First-principles data

compound; system; functional; remark; mean bond distance of the stretching bonds [angstrom]
amorphous SiO2 surface with 4.1 OH groups per nm²; "band of the Si-O stretch of O bonded to Hf and Si (mixed with the Si-O stretch of OH bonded to Si; antisymmetric Hf-O stretch of O bonded to Hf and Si; the lower in wavenumber of 2 such; one mode per cell) at the reacting site after the step O-H* + O-HfCl3* → (O)2HfCl2* + HCl (earlier: HfCl4 binds at O-H and loses Cl as HCl), cell area 1.5 nm²"; rev-vdW-DF2; "one small patch, and a learned potential made the glass; the product may have lower forms"; 1.628